Sc2Zr in #12 / DFT (r2SCAN) / log moment slope with log volume 0.48 / hydrostatic bulk modulus 66.8 GPa
Cu2Cr3SbS8 in R-3m / DFT (r2SCAN) / log moment slope with log volume 0.49 / hydrostatic bulk modulus 92.6 GPa
CaNi3CoO8 in R-3m / r²SCAN+U / log moment slope with log volume 1.24 / hydrostatic bulk modulus 93.8 GPa
SrScTiPt2 in #119 / DFT (r2SCAN) / log moment slope with log volume 3.99 / hydrostatic bulk modulus 95.2 GPa